Relaxed structures from a DFT study of O on As's site at the As core of the 90° Shockley partial in AlAs (F-43m)

They can include metastable forms and reference structures, such as a clean host or a free molecule. Learned potentials proposed many of the starting structures, and made any amorphous part.

The defect in the dipole's cell (Al288As287O, charge -2, net moment 1 μB), relaxed in r2SCAN:
576
Lattice="19.6482 -19.728 0.0167 22.0094 19.728 -0.0284 0 0 16.0645" pbc="T T T"
As 20.451 -16.867 0.026
Al 22.743 -16.038 0.025
As 22.638 -13.577 0.013
As 15.711 -13.541 0.011
Al 18.027 -12.731 0.014
As 10.996 -10.266 0.013
As 17.983 -10.265 0.01
Al 20.302 -9.453 0.008
As 20.327 -6.992 0.008
Al 22.647 -6.166 0.003
Al 29.436 -6.174 0.031
Al 8.604 -6.142 0.012
Al 15.707 -6.149 0.003
As 8.52 -3.673 0.019
As 15.84 -3.685 0.002
As 22.774 -3.714 0.004
As 29.396 -3.72 0.046
As 36.21 -3.713 0.002
Al 3.802 -2.89 0.019
Al 18.208 -2.866 0.013
Al 25.099 -2.85 -0.004
Al 31.662 -2.877 0.029
As 18.605 -0.422 0.019
As 38.23 -0.413 -0.004
Al 1.122 0.402 0.043
Al 20.968 0.402 0.043
As 21.235 2.861 0.011
Al 23.602 3.647 0.031
Al 30.773 3.569 0.016
Al 37.842 3.719 -0.015
Al 16.69 3.772 -0.007
As 23.667 6.12 0.007
As 30.706 6.071 -0.003
Al 26.017 6.897 0.014
Al 19.05 7.013 -0.009
Al 33.024 6.969 -0.011
As 26.016 9.383 -0.002
As 12.139 9.463 -0.014
As 19.048 9.468 -0.013
Al 28.335 10.237 -0.009
Al 14.441 10.271 -0.012
Al 21.362 10.271 -0.011
As 14.392 12.712 -0.005
As 21.303 12.732 -0.014
As 28.297 12.716 -0.014
Al 23.619 13.539 -0.012
Al 16.675 13.561 -0.014
As 23.5 16.002 -0.013
Al 18.84 16.853 -0.017
As 3.462 -0.437 0.093
As 31.289 -0.448 0.138
Al 7.99 0.417 0.064
As 28.45 2.58 0.055
Al 14.081 0.646 0.162
Al 28.752 0.033 0.294
Al 11.527 0.637 1.539
As 12.24 -3.597 1.873
As 10.977 2.98 1.937
As 16.998 -16.84 2.033
Al 19.304 -16.026 2.035
As 19.189 -13.563 2.024
As 26.074 -13.527 1.996
Al 14.545 -12.709 2.024
Al 21.494 -12.744 2.021
As 21.45 -10.284 2.015
As 28.333 -10.262 1.995
As 14.502 -10.236 2.015
Al 23.753 -9.451 2.014
Al 30.633 -9.453 2.003
Al 9.827 -9.422 2.025
Al 16.831 -9.427 2.02
As 16.857 -6.959 2.023
As 23.769 -6.999 2.012
As 30.6 -7.012 2.006
As 9.828 -6.923 2.02
Al 19.195 -6.151 2.017
Al 26.075 -6.173 2.006
Al 32.888 -6.185 2.009
Al 12.176 -6.087 1.958
As 5.025 -3.695 2.034
As 19.333 -3.689 2.024
As 26.141 -3.727 2.008
As 32.81 -3.744 2.009
Al 21.688 -2.858 2.016
Al 35.064 -2.871 2.01
Al 14.67 -2.839 1.986
Al 28.342 -2.652 2.009
O 28.533 -0.804 2.009
As 22.156 -0.428 2.024
As 34.84 -0.411 2.011
Al 24.637 0.294 2.014
Al 17.515 0.433 2.015
Al 32.512 0.405 2.008
Al 39.324 0.427 2.014
As 24.801 2.783 2.005
As 4.244 2.857 2.014
As 17.767 2.889 2.002
As 32.066 2.852 2.004
Al 27.218 3.503 2.004
Al 20.096 3.706 2.006
Al 34.363 3.72 2.003
Al 6.499 3.756 1.978
Al 13.25 3.832 2.002
As 27.206 6.018 2.001
As 20.18 6.169 2.001
As 34.239 6.186 1.997
As 13.297 6.259 1.998
Al 29.525 6.912 2
Al 8.717 7.028 1.961
Al 15.607 7.026 2.001
Al 22.51 6.971 2.002
As 22.521 9.438 1.999
As 29.522 9.411 1.996
As 15.595 9.468 1.996
Al 24.85 10.241 1.999
Al 17.894 10.288 1.997
As 17.833 12.741 1.995
As 24.804 12.716 1.999
Al 20.132 13.556 1.995
Al 27.123 13.561 2
As 20.006 16.013 1.993
Al 22.301 16.834 1.994
As 22.001 19.293 2.008
Al 7.348 -2.811 2.063
As 15.186 -0.411 2.059
Al 4.657 0.41 2.074
As 7.054 -0.354 2.186
Al 28.752 0.033 3.723
As 11.818 -0.418 3.752
Al 11.173 -2.804 3.943
As 31.289 -0.449 3.878
As 20.456 -16.865 4.045
Al 22.752 -16.037 4.042
As 22.64 -13.578 4.03
As 15.713 -13.547 4.033
Al 18.028 -12.735 4.033
Al 24.933 -12.742 4.021
As 10.998 -10.269 4.029
As 17.986 -10.271 4.025
As 24.886 -10.291 4.018
Al 20.303 -9.455 4.023
Al 27.185 -9.471 4.007
Al 13.321 -9.402 4.018
As 20.332 -6.995 4.02
As 27.164 -7.033 4.013
As 13.33 -6.91 3.999
Al 22.649 -6.164 4.019
Al 29.437 -6.178 3.984
Al 15.686 -6.12 4.026
Al 8.668 -6.04 4.035
As 22.78 -3.713 4.021
As 29.396 -3.723 3.972
As 36.213 -3.71 4.019
As 15.786 -3.645 4.033
As 8.695 -3.516 4.046
Al 3.776 -2.896 4.034
Al 25.103 -2.85 4.022
Al 31.661 -2.878 3.989
Al 18.176 -2.85 4.017
As 25.816 -0.497 4.042
As 3.448 -0.439 4.034
As 38.233 -0.411 4.033
Al 1.115 0.403 4.035
Al 20.942 0.403 3.995
Al 35.899 0.434 4.037
As 28.449 2.58 3.955
As 14.34 2.891 3.981
As 21.24 2.862 3.999
As 35.531 2.891 4.026
As 7.575 3.005 4.01
Al 30.773 3.568 3.991
Al 16.645 3.718 4.011
Al 23.606 3.65 3.979
Al 37.841 3.714 4.021
Al 9.863 3.803 3.99
As 23.675 6.126 3.995
As 30.707 6.069 4.002
As 9.864 6.241 3.961
As 16.724 6.176 4.008
Al 26.026 6.909 3.986
Al 12.156 7.049 4.003
Al 19.035 6.993 4.009
Al 33.026 6.966 4.006
As 26.035 9.402 3.997
As 12.139 9.482 3.992
As 19.039 9.453 4.006
Al 14.443 10.28 3.999
Al 21.353 10.262 4.006
Al 28.358 10.271 4.001
As 14.394 12.719 3.991
As 21.294 12.724 4.006
As 28.35 12.769 4.002
Al 23.608 13.533 4.004
Al 16.677 13.566 4.004
As 23.481 15.995 4.006
Al 18.843 16.855 4.006
As 18.558 -0.403 4.052
Al 14.097 0.429 4.08
Al 8.044 0.605 4.29
Al 10.356 0.615 5.418
Al 24.448 0.351 5.903
Al 32.401 0.397 5.862
Al 27.151 3.51 5.932
As 19.178 -13.574 6.045
As 26.068 -13.537 6.042
Al 21.484 -12.757 6.04
Al 14.523 -12.73 6.038
As 14.491 -10.255 6.022
As 21.435 -10.298 6.034
As 28.328 -10.278 6.01
Al 23.738 -9.473 6.025
Al 30.626 -9.457 6.005
Al 9.824 -9.431 6.036
Al 16.82 -9.444 6.029
As 16.85 -6.977 6.021
As 23.741 -7.026 6.031
As 30.585 -7.021 5.987
As 9.828 -6.931 6.039
Al 19.185 -6.164 6.023
Al 26.047 -6.226 6.032
Al 32.88 -6.211 6.005
Al 12.174 -6.079 6.027
As 26.098 -3.79 6.041
As 32.803 -3.777 5.972
As 4.994 -3.73 6.031
As 19.312 -3.704 6.016
As 12.236 -3.584 6.033
Al 21.656 -2.872 6.009
Al 35.044 -2.875 6.018
Al 7.303 -2.832 6.04
As 22.064 -0.434 5.984
As 34.744 -0.419 6.011
As 24.744 2.812 5.984
As 31.984 2.835 6.028
As 4.226 2.856 6.041
As 10.999 2.941 5.952
As 17.765 2.878 6.016
Al 6.492 3.744 6.045
Al 20.096 3.69 6.004
Al 34.31 3.687 6.035
Al 13.28 3.76 5.997
As 27.186 6.024 5.973
As 13.296 6.207 5.994
As 20.183 6.157 6.011
As 34.213 6.159 6.019
Al 29.51 6.905 5.997
Al 8.715 7.012 5.982
Al 15.596 7.019 6.015
Al 22.512 6.957 6.001
As 22.519 9.425 6.008
As 29.516 9.405 6.007
As 15.587 9.469 6.012
Al 24.846 10.227 6.002
Al 17.89 10.286 6.014
As 17.827 12.74 6.015
As 24.792 12.698 6.007
Al 27.109 13.537 6.005
Al 20.129 13.556 6.016
As 20.003 16.015 6.02
Al 22.301 16.835 6.021
As 22.024 19.298 6.036
As 16.989 -16.853 6.065
Al 19.296 -16.037 6.058
Al 28.405 -3.042 6.1
Al 14.65 -2.795 6.064
As 6.753 -0.427 6.118
Al 4.474 0.393 6.083
Al 17.398 0.429 6.068
Al 39.318 0.414 6.06
As 15.008 -0.346 6.196
As 28.894 -0.648 6.289
As 31.117 -0.628 7.644
As 10.223 -0.414 7.701
Al 10.822 -2.801 7.945
As 22.63 -13.588 8.049
Al 24.913 -12.732 8.039
As 10.982 -10.293 8.048
As 17.965 -10.283 8.043
As 24.866 -10.294 8.036
Al 20.285 -9.466 8.041
Al 27.171 -9.508 8.025
Al 13.312 -9.448 8.034
As 27.15 -7.082 8.033
As 13.351 -6.967 8.012
As 20.304 -7.005 8.04
Al 29.46 -6.35 8.046
Al 15.698 -6.156 8.032
Al 22.621 -6.181 8.037
Al 8.596 -6.15 8.048
As 15.832 -3.694 8.027
As 22.72 -3.723 8.038
As 36.182 -3.709 8.039
Al 31.653 -3.019 7.976
Al 18.195 -2.869 8.029
Al 25.041 -2.905 8.038
As 25.314 -0.452 8.026
As 18.601 -0.428 8.013
As 38.144 -0.42 8.044
Al 20.937 0.41 7.989
As 28.225 2.781 8.021
As 35.482 2.833 8.042
As 7.643 2.867 8.02
As 21.231 2.863 8.014
As 14.426 3.031 8.02
Al 30.646 3.541 8.019
Al 23.586 3.658 7.997
Al 37.797 3.687 8.042
Al 9.89 3.774 7.962
Al 16.713 3.782 8.028
As 30.66 6.05 8.015
As 23.664 6.125 8.01
As 9.86 6.214 7.981
As 16.758 6.228 8.024
Al 26.012 6.897 7.989
Al 32.99 6.933 8.026
Al 12.159 7.018 7.998
Al 19.065 7.015 8.024
As 26.013 9.38 8.007
As 12.136 9.454 7.989
As 19.053 9.47 8.023
Al 28.333 10.229 8.017
Al 14.43 10.284 8.017
Al 21.368 10.266 8.021
As 14.37 12.731 8.015
As 21.303 12.726 8.023
As 28.291 12.705 8.017
Al 23.619 13.529 8.023
Al 16.658 13.57 8.017
As 23.496 15.992 8.025
Al 18.813 16.855 8.021
As 20.448 -16.876 8.067
Al 22.737 -16.047 8.063
As 15.684 -13.571 8.051
Al 18.004 -12.75 8.052
As 29.445 -3.954 8.073
As 8.506 -3.688 8.055
Al 3.796 -2.895 8.055
As 3.454 -0.443 8.133
Al 1.116 0.393 8.093
Al 7.93 0.391 8.087
Al 27.621 0.367 8.069
Al 35.742 0.354 8.123
Al 13.992 0.632 8.287
Al 11.666 0.614 9.39
As 12.249 -3.585 9.893
As 26.071 -13.548 10.029
As 14.463 -10.298 10.047
As 21.431 -10.3 10.048
As 28.33 -10.294 10.026
Al 23.735 -9.474 10.046
Al 30.647 -9.53 10.034
As 30.622 -7.117 10.039
As 23.741 -7.023 10.044
Al 19.163 -6.173 10.049
Al 26.05 -6.224 10.038
Al 32.866 -6.181 10.041
Al 12.177 -6.076 9.986
As 26.106 -3.776 10.04
As 32.786 -3.727 10.041
Al 28.405 -2.983 10.041
Al 21.623 -2.878 10.048
Al 14.691 -2.815 10.017
Al 35.041 -2.808 10.043
As 28.628 -0.53 10.039
As 34.457 -0.442 10.043
Al 30.978 0.276 10.039
Al 24.265 0.412 10.047
Al 39.277 0.398 10.05
As 31.774 2.669 10.036
As 4.241 2.846 10.046
As 10.99 2.939 9.957
As 17.798 2.881 10.034
As 24.698 2.85 10.039
Al 34.2 3.532 10.036
Al 27.076 3.646 10.038
Al 6.497 3.736 10.005
Al 20.117 3.696 10.041
Al 13.248 3.826 9.997
As 34.146 6.049 10.029
As 27.155 6.114 10.033
As 20.197 6.16 10.033
As 13.297 6.261 10.027
Al 29.506 6.91 10.033
Al 8.714 7.004 9.99
Al 15.604 7.033 10.029
Al 22.526 6.958 10.035
As 22.527 9.426 10.031
As 29.517 9.408 10.029
As 15.586 9.48 10.028
Al 24.857 10.22 10.031
Al 17.889 10.291 10.029
As 17.818 12.744 10.028
As 24.806 12.698 10.031
Al 20.122 13.552 10.028
Al 27.122 13.551 10.032
As 19.99 16.008 10.027
Al 22.288 16.827 10.028
As 21.975 19.285 10.047
As 16.987 -16.863 10.066
Al 19.29 -16.039 10.069
As 19.174 -13.577 10.057
Al 14.469 -12.789 10.056
Al 21.48 -12.759 10.055
Al 16.796 -9.465 10.052
Al 9.823 -9.427 10.057
As 16.828 -6.992 10.053
As 9.831 -6.927 10.051
As 5.021 -3.706 10.066
As 19.284 -3.709 10.055
Al 7.343 -2.818 10.098
As 15.295 -0.418 10.085
As 21.937 -0.426 10.056
Al 4.651 0.4 10.113
Al 17.578 0.418 10.059
As 7.034 -0.365 10.23
As 11.816 -0.395 11.704
Al 24.927 -12.761 12.05
As 24.871 -10.315 12.048
Al 27.172 -9.513 12.036
Al 13.306 -9.42 12.045
As 27.149 -7.085 12.04
As 13.322 -6.924 12.025
Al 29.46 -6.354 12.033
Al 22.623 -6.179 12.049
As 29.444 -3.957 12.008
As 36.184 -3.706 12.047
Al 25.046 -2.905 12.044
Al 11.191 -2.77 11.959
Al 14.107 0.412 12.041
Al 27.626 0.367 12.011
Al 35.741 0.353 11.963
As 35.48 2.833 12.032
As 14.344 2.884 11.99
As 7.582 2.994 12.038
Al 16.648 3.71 12.029
Al 37.795 3.684 12.03
Al 9.871 3.795 11.976
As 30.662 6.048 12.049
As 9.866 6.233 11.992
As 16.728 6.172 12.032
Al 32.993 6.931 12.034
Al 12.157 7.043 12.035
Al 19.041 6.986 12.038
As 19.039 9.447 12.035
Al 14.433 10.292 12.034
Al 21.356 10.254 12.038
Al 28.36 10.269 12.039
As 14.372 12.737 12.036
As 21.293 12.716 12.034
As 28.354 12.767 12.034
Al 23.609 13.523 12.034
Al 16.66 13.573 12.037
As 23.481 15.987 12.033
Al 18.816 16.856 12.033
As 20.459 -16.874 12.071
Al 22.753 -16.046 12.072
As 15.685 -13.576 12.058
As 22.634 -13.59 12.06
Al 18.004 -12.754 12.06
As 10.985 -10.295 12.058
As 17.968 -10.288 12.056
Al 20.286 -9.469 12.055
As 20.309 -7.009 12.052
Al 15.679 -6.133 12.059
Al 8.672 -6.037 12.062
As 15.782 -3.66 12.068
As 22.727 -3.724 12.051
As 8.707 -3.514 12.072
Al 31.652 -3.021 12.107
Al 3.777 -2.901 12.063
Al 18.167 -2.857 12.067
As 25.322 -0.453 12.06
As 3.458 -0.443 12.08
As 18.576 -0.413 12.127
As 38.143 -0.419 12.053
Al 1.119 0.395 12.061
Al 20.927 0.413 12.12
As 28.227 2.781 12.053
As 21.236 2.865 12.066
Al 30.648 3.541 12.053
Al 23.592 3.664 12.08
As 23.673 6.134 12.057
Al 26.023 6.913 12.076
As 26.035 9.404 12.052
As 12.137 9.473 12.053
Al 8.058 0.595 12.317
As 31.118 -0.629 12.435
Al 10.396 0.625 13.393
As 28.897 -0.649 13.791
As 28.329 -10.279 14.048
Al 26.047 -6.226 14.043
As 26.099 -3.79 14.042
Al 28.405 -3.042 13.982
Al 39.317 0.414 14.038
As 31.984 2.835 14.046
As 10.989 2.951 13.965
Al 34.31 3.687 14.038
Al 13.264 3.764 13.984
As 13.295 6.209 14.03
As 34.213 6.159 14.042
Al 8.718 7.011 14.01
Al 15.596 7.018 14.033
As 22.518 9.426 14.05
As 29.517 9.406 14.048
As 15.586 9.468 14.038
Al 17.889 10.284 14.041
As 17.827 12.739 14.039
As 24.795 12.7 14.044
Al 27.113 13.54 14.036
Al 20.129 13.556 14.041
As 20.004 16.014 14.037
Al 22.302 16.835 14.043
As 16.99 -16.852 14.066
Al 19.297 -16.036 14.074
As 19.178 -13.574 14.069
As 26.071 -13.537 14.074
Al 21.485 -12.757 14.067
Al 14.523 -12.729 14.064
As 14.49 -10.254 14.051
As 21.435 -10.298 14.063
Al 23.738 -9.473 14.053
Al 30.626 -9.457 14.075
Al 9.824 -9.431 14.065
Al 16.821 -9.445 14.063
As 16.851 -6.979 14.056
As 23.741 -7.026 14.053
As 30.585 -7.021 14.095
As 9.829 -6.93 14.066
Al 19.186 -6.165 14.063
Al 32.88 -6.212 14.079
Al 12.174 -6.082 14.052
As 32.802 -3.777 14.111
As 5.002 -3.726 14.061
As 19.314 -3.705 14.062
As 12.236 -3.587 14.054
Al 21.659 -2.872 14.075
Al 35.043 -2.875 14.067
Al 7.315 -2.837 14.063
Al 14.649 -2.821 14.097
As 22.074 -0.435 14.111
As 34.743 -0.42 14.076
Al 4.505 0.396 14.123
Al 17.418 0.431 14.119
As 24.747 2.813 14.093
As 4.236 2.857 14.072
As 17.755 2.88 14.054
Al 27.153 3.512 14.141
Al 6.501 3.745 14.067
Al 20.093 3.691 14.068
As 27.187 6.026 14.092
As 20.18 6.157 14.053
Al 29.511 6.907 14.063
Al 22.511 6.958 14.062
Al 24.846 10.229 14.053
As 22.023 19.298 14.052
As 6.8 -0.425 14.172
As 15.011 -0.365 14.182
Al 24.454 0.352 14.181
Al 32.4 0.397 14.219
As 10.352 -0.391 15.736
As 13.358 -6.952 16.042
Al 10.848 -2.815 15.981
As 25.814 -0.497 16.047
Al 35.898 0.434 16.049
As 35.532 2.892 16.048
As 14.366 3.043 16.047
Al 9.889 3.789 15.973
As 9.862 6.225 16.019
Al 12.16 7.025 16.037
Al 24.921 -12.713 16.067
As 24.881 -10.271 16.065
Al 27.185 -9.467 16.054
Al 13.327 -9.429 16.063
As 27.164 -7.03 16.06
As 7.648 2.88 16.056
As 16.739 6.218 16.051
